Calculated properties

clean Cu(111) vs. amorphous HfO2 with 6.7 OH/nm², initial uptake of bis(cyclopentadienyl)dimethylhafnium after the inhibitor (dimethylamino)trimethylsilane (100 Pa; a full layer wherever it stays), 10 Pa precursor partial pressure | transition-state theory on r2SCAN+rVV10 (no better than guessing on published processes) (remark: this method missed its lab check on sticking probabilities; first steps on ideal surfaces, not a film's selectivity; one patch of a glass that a learned potential made; the limits are for a further step that takes 1 s or no time; this approach missed its lab check on selectivity; uptake on Cu(111) may be too high; uptake on HfO2 is rough) | lower limit of log10 of the uptake-rate ratio Cu(111)/HfO2 at 150 °C 16.4 | lower limit of log10 of the uptake-rate ratio Cu(111)/HfO2 at 250 °C 12.1 | upper limit of the common logarithm of the uptake rate on Cu(111) divided by that on HfO2, 150 °C 21.1 | upper limit of the common logarithm of the uptake rate on Cu(111) divided by that on HfO2, 250 °C 17.2